| crystal | space group | method | remark | energy relative to the composition-weighted average of CsKCl2 and NaKCl2 in their Cmcm forms [meV/atom] |
|---|---|---|---|---|
| CsNaK2Cl4 | Amm2 | DFT-r2SCAN | doubtful: the cell and its end members may not have kept one structure | 44.82 |